Simulation summary

MgZn2Se3 (space group I-4m2), (100) surface, 4.0 Å film by HSE03 -> calculated electronic band gap 3.35 eV
wolframite-type FeMoO4(001) slab (space group P2/c, monoclinic), 7.3 Å film by PBEsol -> calculated electronic band gap 0.00 eV
MgMnBi2S4Br2(110) slab (space group C2/m, monoclinic), 11.1 Å film by TASK (remark: not the ground state) -> calculated electronic band gap 2.23 eV
LaCu2, (110) surface slab, about 13 Å thick by HSE06 -> calculated electronic band gap 0.00 eV
Sc3As2S, (010) surface slab, about 8 Å thick, with Ga for the outermost Sc by HSE06 -> calculated electronic band gap 0.00 eV
CuZrP2(100) slab (space group P4/nmm, tetragonal), 8.9 Å film by r2SCAN -> calculated electronic band gap 0.00 eV
AlCoNiCu (space group Pmmm, orthorhombic) by PBEsol -> calculated electronic band gap 0.00 eV
Ge3Si2C (space group P3m1), (11-20) surface, 3.7 Å film by HSE06 -> calculated electronic band gap 0.95 eV